Computed values

[CHGNet 0.3.0 (machine-learned potential)] iron monosilicide (Pm3̄m, cubic), ε_biax = -2% in the (110) plane: E_strained − E_unstrained = 5.833 meV per atom, mean in-plane normal stress in the tension-positive convention = -4.156 GPa
[r2SCAN] TaNi₅ (P6̄2m, hexagonal), under uniaxial strain of -3% in the [0001] direction: E_strained − E_unstrained = 10.18 meV per atom, uniaxial normal stress (compression negative) = -9.548 GPa